First-principles data

At the ωB97X-D3(BJ) level, gaseous AlBr3(thf)⁺ (doublet, cation of: tribromo(tetrahydrofuran)aluminium) shows a largest Br-Al-O angle of 111 degrees.